{"compound": "wurtzite GaN", "space_group": "P63mc", "system": "W atom occupying a Ga lattice site, charge +2, spin 1/2, about Cs symmetry, nucleus: Ga with 4 N at 1.93 to 2.03 Å, 3.28 Å from the atom with the most spin", "method": "HSE06 hybrid DFT", "quadrupole coupling eQVzz/h of ⁶⁹Ga [MHz]": 23.9, "field-gradient asymmetry η": 0.03, "net spin on the atom (in its Voronoi cell) [electrons]": 0.015, "net s spin on the atom (in its PAW sphere) [electrons]": 0.005, "net p spin on the atom (in its PAW sphere) [electrons]": 0.010, "net d spin on the atom (in its PAW sphere) [electrons]": 0.002}
{"compound": "boundary diffusion of F along the commensurate (coincidence) Ir(111)/3C-SiC(111) interface, Si termination", "system": "4:3 coincidence cell, rotation angle 30°, SiC strained by 1.9% and 1.9%", "method": "RPBE", "remark": "the same calculation in r2SCAN missed its lab check; an idealized interface", "energy of the substitutional F above the most stable state of F there [eV]": 0.00, "energy of the pair of substitutional F and a vacancy on Ir sites above the most stable state of F there [eV]": 0.01, "energy of the interstitial F above the most stable state of F there [eV]": 1.47}
{"compound": "Ta", "space_group": "P42/mnm", "system": "Mn on a lattice site, energetically preferred site among the inequivalent ones", "method": "optB86b-vdW on r²SCAN geometries", "remark": "not checked against measurements", "solution energy (against bulk Mn) [eV]": -0.08}
{"compound": "gas-phase oxidative addition WCp2 + H2S → WHCp2(SH)", "method": "transition-state theory with Eckart tunneling on PBE0-D3(BJ)//ωB97X-D3(BJ)", "remark": "the same calculation in ωB97M-V missed its lab check on rates; part of the path wasn't followed, so the barrier may be higher; needs a change of spin, so may be far slower; may be far slower at low pressure; a path in another spin may be far faster; strong spin-orbit coupling is left out", "log10 of the rate constant in cm³ molecule⁻¹ s⁻¹ (100 °C, triplet path, high-pressure limit)": -15.8, "log10 of the rate constant in cm³ molecule⁻¹ s⁻¹ (200 °C, triplet path, high-pressure limit)": -15.2, "log10 of the rate constant in cm³ molecule⁻¹ s⁻¹ (300 °C, triplet path, high-pressure limit)": -14.8, "log10 of the rate constant in cm³ molecule⁻¹ s⁻¹ (400 °C, triplet path, high-pressure limit)": -14.4}
{"compound": "4H-SiC", "space_group": "P63mc", "system": "pair made of a F atom occupying a C lattice site and a vanadium atom occupying a Si lattice site, 4H polytype, charge 0, spin 1, on the hexagonal site of Si and the quasi-cubic site of C, about Cs symmetry, nucleus: V with 1 F at 1.95 Å and 3 C at 1.99 to 2.01 Å, part of the defect and with the most spin", "method": "DD-PBE0 on HSE06 geometries", "remark": "transition-metal guests' couplings missed their lab check; the orbital term is left out, and may be large", "isotropic ⁵¹V hyperfine coupling a [MHz]": -55.4, "axial ⁵¹V hyperfine coupling b (A∥ = a + 2b) [MHz]": -33.8}
{"compound": "surface-fluorinated (-111)-oriented monoclinic HfO2 (fluorine areal density 18.3 nm⁻²)", "system": "Si atom (bonded to 4 O) of intact adsorbed Si(OEt)4, adsorbate coverage of 0.76 per nm²", "method": "PBEsol ΔSCF on r²SCAN+rVV10 geometries", "remark": "its lab check passed, but had no case like this; the surface is metastable, as it has a lower form; a bond of the surface opens", "core-level Si 2p3/2 binding energy (from the vacuum level of the adsorbate-free surface, calibrated to one measured line) [eV]": 109.47}
{"compound": "amorphous indium zinc oxide with an atomic In:Zn ratio of 5:1", "system": "In atom (bonded to 6 O; 3.89 Å from the defect) at interstitial H (charge -1; as H on metal; nearest metals In at 1.9 Å, In at 2.0 Å, Zn at 2.7 Å, In at 3.2 Å and In at 3.4 Å)", "method": "LAK on r²SCAN geometries", "remark": "such values missed their lab check, which had only other elements; a learned potential made the glass; usually not the lowest form at this charge", "quadrupole coupling C_Q of ¹¹⁵In [MHz]": 201}
{"compound": "ring opening of adsorbed cyclo[CCCHCHCHCH] to CCHCHCHCHC* on Ir(100)", "method": "optB88-vdW//rev-vdW-DF2", "remark": "the same calculation in rev-vdW-DF2 missed its lab check", "activation barrier from the adsorbed reactant [eV]": 1.75}
{"compound": "diamond cubic Si", "space_group": "Fd-3m", "system": "pair made of a single vacancy and interstitial Li, charge +1, spin 1, about C3v symmetry, nucleus: Si with 4 Si at 2.36 Å, 5.82 Å from the atom with the most spin, mean of 3 alike", "method": "HSE06 hybrid DFT", "net spin on the atom (in its Voronoi cell) [electrons]": 0.015, "net s spin on the atom (in its PAW sphere) [electrons]": 0.001, "net p spin on the atom (in its PAW sphere) [electrons]": 0.005}
{"compound": "the reaction Ti(N(CH3)2)2Cl2* → Ti(CH3NCH2)(N(CH3)2)Cl2* + H* on Si-terminated C49-TiSi2(021) (axes a < c < b)", "method": "rev-vdW-DF2", "remark": "the barrier may be too low, as DFT didn't follow the whole path", "C-H distance in the transition state (breaking bond) [Å]": 1.50, "magnitude of the transition state's imaginary frequency (rigid slab) [cm-1]": 936, "net Bader charge on the adsorbate in the transition state [e]": -1.52, "zero-point correction to the forward barrier [eV]": -0.15}
{"compound": "surface reaction Zr(C2H5)I3* + H* → ZrI3* + C2H6* on D0₂₃-structured ZrAl3(110) terminated by Al", "method": "optB88-vdW//rev-vdW-DF2", "remark": "the same calculation in rev-vdW-DF2 missed its lab check", "activation barrier from the separately adsorbed reactants [eV]": 0.76}
{"compound": "amorphous gallium zinc oxide with an atomic Ga:Zn ratio of 1:2", "system": "Zn atom (bonded to 2 O and 1 H; to 4 O without the defect; 1.32 Å from the defect) at an O vacancy holding one H (charge -1; as H on metal; the missing O was bonded to 1 Ga and 3 Zn; nearest metals Zn at 1.3 Å, Ga at 1.7 Å, Zn at 2.0 Å, Zn at 2.1 Å and Zn at 3.2 Å)", "method": "LAK on r²SCAN geometries", "remark": "such values missed their lab check; a learned potential made the glass; it may ionize in a larger cell; metals trap two of the electrons, and in HSE06 such forms are almost never as stable as charge +1", "quadrupole coupling C_Q of ⁶⁷Zn [MHz]": 13.8}